Calculated properties

Compound	Case	Theory	Remark	Result
S diffusion along the coincidence interface of Cu(111) with β-Si3N4(0001)	domain-matched at 9:1 surface unit cells, 0° twist, Si3N4 carrying strains of -0.3% and -0.3%	r²SCAN	this method missed its lab check; an idealized interface	vacancy-mediated migration barrier of substitutional S on Cu sites along [-101], as an S–vacancy pair 1.80 eV; vacancy-mediated migration barrier of substitutional S on Cu sites along [1-21], as an S–vacancy pair 1.80 eV
S diffusion along the Σ5 (310)[001] symmetric tilt grain boundary in fcc Cu	-	GGA-PBEsol	the same calculation in r2SCAN missed its lab check	vacancy-mediated migration barrier of substitutional S on Cu sites along [001], as an S–vacancy pair 0.62 eV; vacancy-mediated migration barrier of substitutional S on Cu sites along [1-30], as an S–vacancy pair 0.83 eV; Em^[001] (S interstitial/interstitialcy) 0.39 eV; Em^[1-30] (S interstitial/interstitialcy) 1.00 eV